DFT results

## Rb$_5$Au$_3$O$_2$(100) slab (Pbam), film thickness 14.6 Å
r2SCAN results
E$_{surf}$: 0.30 J m-2

## ordered Ga$_{0.2}$Al$_{0.8}$As$_{0.4}$Sb$_{0.6}$(010) slab (Cm), film thickness 6.3 Å
r²SCAN+rVV10 results
remark: doubtful: it includes the strain energy of another functional's geometry
E$_{surf}$: 0.83 J m-2

## Pd$_4$Au$_3$(010) slab (Immm), film thickness 5.9 Å
r2SCAN results
E$_{surf}$: 1.54 J m-2

## RuRhPtAl$_3$(010) slab (Amm2), film thickness 8.3 Å
PBEsol results
E$_{surf}$: 2.21 J m-2